Within LAK + Boltzmann transport with a constant mean free path, ZrRhGe (zirconium rhodium germanide) (Pnma, orthorhombic) (r2SCAN structure, axes b < a < c) (remark: not checked against measurements) is found to have a [ρ(B) − ρ(0)]/ρ(0) (orbital, B ⊥ J, mean of three axes, Bλ = 100 T nm) of 0.98 %, a [ρ(B) − ρ(0)]/ρ(0) (orbital, B ⊥ J, mean of three axes, Bλ = 1000 T nm) of 28 %, a longitudinal orbital magnetoresistance Δρ/ρ at Bℓ = 100 T nm, averaged over three axes of 0.39 % and a longitudinal orbital magnetoresistance Δρ/ρ at Bℓ = 1000 T nm, averaged over three axes of 13 %.